Calculated properties

We ran r2SCAN+rVV10 on the ligand transfer F* + Hacac → acac* + HF, which hands acac to a top Si atom (originally bonded to 3 O and 1 F) on SiO2(101) (α-cristobalite) with 4.9 F nm⁻² (1.63 nm² cell) and found that its q_Bader(Si, reacting atom) at the TS is 3.37 e, its q_Bader(F, reacting atom) at the TS is -0.79 e and its q_Bader(H, reacting atom) at the TS is 0.70 e.

We ran r2SCAN+rVV10 on the reaction [C5H7O2]* + MoO2Br2 → Br* + [C5H7O2]MoO2Br at a full inhibitor layer of acetylacetone (enol) (bound by Hacac + NH2* → C5H7O2* + NH3; 3.4 per nm²), less one molecule per cell, on a-Si3N4 with an areal density of 4.3 per nm² for NH2 and 4.3 per nm² for NH (1.16 nm² cell) (remark: one patch of a glass that a learned potential made; the slab has a lower form) and found that its q_Bader of the reacting Si atom at the transition state is 3.10 e, its q_Bader of the reacting O atom at the transition state is -1.29 e, its q_Bader of the reacting Mo atom at the transition state is 2.47 e and its q_Bader of the reacting Br atom at the transition state is -0.55 e.